Formula  Space group  Method  Remark  Formation enthalpy [eV/atom]
Ta2Nb2CN3  Pmm2  PET-OMat-S (machine-learned potential)  -  -0.97
BiInS₂  R3m, no. 160  r²SCAN  -  -0.41
PtNiGe  P4/nmm, no. 129  GGA-PBEsol  -  -0.42
HfSi₂GeS₈  Cmm2, no. 35  HSE06  doubtful: it includes the strain energy of another functional's geometry  -0.51
TaWAl₂  Pm, no. 6  HSE06  -  -0.19
SrMg2Bi2  I4/mmm  GGA-PBEsol  -  -0.54
ordered W₀.₅Mo₀.₅Rh  Pmmm, no. 47  LAK  -  -0.10
CdHg₃SSeTe₂  Amm2, no. 38  r²SCAN  -  -0.31
BeCd4SeTe4  R3m  PET-OMAD-S+D3(BJ) (machine-learned potential)  -  -0.26
Hf₃TaCN₃  Pm-3m, no. 221  SOGGA  -  -1.56
ScW₂Al₄  I4/mmm, no. 139  SevenNet-0 (machine-learned potential)  -  -0.30
H2GaBr5  P1  r2SCAN+rVV10  doubtful: it includes the strain energy of another functional's geometry  -0.77
HfAgNiAl  P6₃mc, no. 186  MACE-MPA-0 (machine-learned potential)  -  -0.33
AgCuN₂  C2/m, no. 12  GGA-PBEsol  -  1.12
Mg₂AlNbO₆  Fm-3m, no. 225  SevenNet-0 (machine-learned potential)  -  -2.36
ZrGe  Fm-3m, no. 225  PET-MAD-S 1.6 (machine-learned potential)  -  -0.78
AgCuS  P6₃/mmc, no. 194  SCAN  -  -0.10
Hf₂VC₂  R-3m, no. 166  PET-OMat-S (machine-learned potential)  -  -0.61
CaLaRhPt  Amm2, no. 38  r²SCAN  -  -0.87
Ga2AlPSb2  Imm2  PBEsol+D3(BJ)  doubtful: it includes the strain energy of another functional's geometry  -0.12
CuAl6Si2  P-62m  rVV10  -  0.06
Zr₄TiAg  P4/mmm, no. 123  rMS-RPBEl  doubtful: it includes the strain energy of another functional's geometry  -0.03
CaYAgTe₃  Cmcm, no. 63  GGA-PBEsol  -  -1.15
H₅NBr₂  Imm2, no. 44  rVV10  -  -0.55